Crystal; Space group; System; Functional; Remark; Energy relative to the unstrained cell [meV/atom]; Mean in-plane stress, positive in tension [GPa]
Pt3Fe; I4/mmm; (001) plane strained biaxially by +1.5%; HSE12s; doubtful; 5.768; 4.062